Task: estimate the PBEsol result for ordered Cs0.5Rb2.5AuC4N4 (No. 1) (remark: doubtful: the cell isn't fully relaxed).
Answer: average electron effective mass 2.98 mₑ

Task: estimate the PBEsol result for Li6AsSb (P-6m2).
Answer: average electron effective mass 0.28 mₑ

Q: What does r2SCAN+D3(BJ)-ATM give for AuKO8Se2 (No. 2) (remark: doubtful)?
A: The average electron effective mass is 5.37 mₑ.

Task: estimate the r2SCAN result for Mg2O3V (No. 71).
Answer: average electron effective mass 0.39 mₑ

Q: What does WC give for lanthanum fluoroselenide (No. 166)?
A: The average electron effective mass is 0.91 mₑ.

Q: What does PBEsol give for ordered Mg0.2Cd0.2Zn0.6Te (No. 160)?
A: The average electron effective mass is 0.09 mₑ.

Task: estimate the r2SCAN result for Pb3S2Se (Immm) (remark: doubtful).
Answer: average electron effective mass 0.17 mₑ

Task: estimate the PBEsol result for Ba2PtSe (No. 166) (remark: doubtful).
Answer: average electron effective mass 0.30 mₑ